Simulation summary

RaNiC<sub>2</sub> (space group P4/nmm) by r²SCAN -> bulk modulus 59 GPa
RuAuAl<sub>2</sub> (space group P4/mmm) by r²SCAN -> bulk modulus 185 GPa